{"formula": "the gas-phase dissociation C4F10 → n-C4F9 + F", "case": "parent molecule: decafluorobutane", "xc": "r²SCAN-D4//ωB97X-D3(BJ)", "remark": "not checked against measurements", "bond dissociation energy at 0 K [eV]": 5.14}